First-principles data

Formula & Space group & Case & Method & Remark & Result \\
\hline
orthorhombic FeLuO3 & Pnma, no. 62 & (0 0 1) surface, 10.1 Å film & hybrid DFT (HSE06) & - & electron affinity χ 3.19 eV \\
orthorhombic Ti5Ge & Cmmm, no. 65 & (0 1 0) surface, 12.7 Å film & LDA+SOC & - & electronic density of states near the Fermi level (within about 0.2 eV) 1.556 states/eV per atom \\
Hf6NbC4N3 & Cm & - & DFT (r2SCAN) & - & electronic density of states near the Fermi level (within about 0.4 eV) 0.200 states/eV per atom \\
monoclinic ZrSi2C3 & Cm, no. 8 & - & DFT (PBEsol) & - & B0 187 GPa \\
rhombohedral ScNa2KI6 & R3, no. 146 & neutral sodium vacancy (VNa) (site 1 of 2), 30-atom cell & DFT (LDA) & - & net magnetic moment of the simulation cell (spin only) 0.960 Bohr magnetons; highest spin magnetic moment among all atomic sites 0.191 Bohr magnetons \\
monoclinic Pt2MnSe6 & C2/m, no. 12 & 2D sheet, 1 layer & HLE16 & - & electron affinity χ 6.42 eV \\
cubic Rh3V & Pm-3m, no. 221 & vanadium-site tungsten (W_V), 1 in 8 & DFT (PBEsol) & - & ΔE_sub 0.46 eV \\
monoclinic SnZnY2 & P21/m, no. 11 & (1 0 0) surface, 11.2 Å film & DFT (r2SCAN) & - & surface energy per unit area 1.24 J/m^2 \\
rhombohedral AuBa2N & R3m, no. 160 & (11-20) surface, 7.9 Å film & r2SCAN+D4 & - & surface energy per unit area 0.43 J/m^2 \\
monoclinic Sn4Ge3Si5 & Pm, no. 6 & neutral germanium vacancy (VGe) (site 2 of 3), 24-atom cell & hybrid DFT (HSE06) & - & theoretical E_gap (HOMO-LUMO) 0.000 eV \\
tetragonal GaCo8 & I4/mmm, no. 139 & - & PET-OMat-S (machine-learned potential) & without LO-TO splitting & highest optical phonon frequency at Γ 263 cm⁻¹ \\
Cs2AuMnBr6 & I4/mmm & (100) surface, 11.6 Å film & hybrid DFT (HSE06) & - & theoretical energy gap 1.62 eV \\
monoclinic In2GeTe6 & C2/c, no. 15 & - & hybrid DFT (HSE06) & - & theoretical lowest direct bandgap 1.212 eV; directionally averaged hole effective mass (harmonic mean) 0.827 mₑ \\
rhombohedral Al5PAsSb3 & R3m, no. 160 & aluminum-site silicon (SiAl) (next to 3 P and 1 Sb), 1 in 20 & SevenNet-l3i5 (machine-learned potential) & - & ΔE_sub 1.43 eV \\
tetragonal ScGeSe & P4/nmm, no. 129 & neutral selenium interstitial (Se_i), 24-atom cell, from the pure elements & PET-MAD-S 1.6 (machine-learned potential) & - & defect formation enthalpy ΔHf 2.04 eV \\
orthorhombic AgAsS & Pnma, no. 62 & arsenic-site selenium (SeAs), 1 in 8 & hybrid DFT (HSE06) & doubtful & ΔE_sub 0.91 eV \\
triclinic V2CuO6 & P-1, no. 2 & (1 1 0) surface, 12.8 Å film & WC & - & valence band maximum below the vacuum level 7.70 eV \\
IrPtTe6 & R-3 & - & DFT (PBEsol) & - & formation enthalpy -0.23 eV/atom \\
rhombohedral GaAgTe2 & R3m, no. 160 & tellurium-site sulfur (STe) (next to 1 Ag and 3 Ga), 1 in 14 & r2SCAN-L & doubtful: it includes the strain energy of another functional's geometry & ΔE_sub 0.02 eV \\
cubic CdO & Pm-3n, no. 223 & (1 1 1) surface, 3.6 Å film & N12 & - & valence band maximum below the vacuum level 5.78 eV \\
monoclinic AlGa4AsSb4 & Cm, no. 8 & (0 1 0) surface, 8.5 Å film & hybrid DFT (HSE06) & - & valence band maximum below the vacuum level 5.06 eV \\
tetragonal Ir2ZrHfCa & I-4m2, no. 119 & - & DFT (r2SCAN) & - & density ρ 10.40 g/cm3; mean NN distance 2.788 angstrom; average distance from Hf to its 4 nearest neighbors 2.681 angstrom; average distance from Zr to its 4 nearest neighbors 2.681 angstrom \\
rhombohedral Y8CP3S4 & R-3m, no. 166 & yttrium-site bismuth (BiY) (next to 1 C, 2 P and 3 S), 1 in 16 & hybrid DFT (HSE06) & - & electronic density of states near the Fermi level (within about 0.4 eV) 0.240 states/eV per atom \\
La3ScO6 & R-3 & - & hybrid DFT (HSE06) & - & V/N 16.4 Å3/atom \\
orthorhombic SnNi2Sb & Pmmn, no. 59 & antimony-site cadmium (CdSb), 1 in 8 & r2SCAN+SOC & doubtful: it includes the strain energy of another functional's geometry & ΔE_sub 0.73 eV \\
MgLa2 & Cmcm & (100) surface, 5.7 Å film & HSE12s & - & theoretical energy gap 0.00 eV \\
hexagonal HfGe2 & P6222, no. 180 & (0001) surface, 16.3 Å film & DFT (LDA) & doubtful: it includes the strain energy of another functional's geometry & surface energy per unit area 1.85 J/m^2 \\
rhombohedral AlGaFe3 & R-3m, no. 166 & - & PBEsol+DMFT & - & max. long-lived d moment (PM state) 1.213 Bohr magnetons; largest equal-time local magnetic moment of any d shell 2.057 Bohr magnetons; quasiparticle mass renormalisation 2.991 \\
orthorhombic BeGeN2 & Pna21, no. 33 & (0 1 0) surface, 14.8 Å film & DFT (r2SCAN) & - & electron affinity χ 3.25 eV \\
tetragonal TaYBa2O6 & - & (1 0 0) surface, 8.9 Å film & DFT (PBEsol) & - & valence band maximum below the vacuum level 5.59 eV \\
orthorhombic PdNi2PtLa4 & Pmm2, no. 25 & - & DFT (PBEsol) & - & speed of sound (longitudinal, polycrystalline) 3.386 km s⁻¹; transverse acoustic velocity vT in polycrystalline form 1.488 km s⁻¹; θD from elastic constants 175.4 K \\
orthorhombic Zn2AgPd8 & Immm, no. 71 & (0 1 0) surface, 10.3 Å film & HSEsol & - & electronic density of states near the Fermi level (within about 0.2 eV) 0.583 states/eV per atom \\